SrI2 (P42/mnm)
functional: a calculation of effective masses (r²SCAN on HSE06's structure, without spin-orbit coupling)
vertical energy spacing from the valence band edge to the next band below: 0.25 eV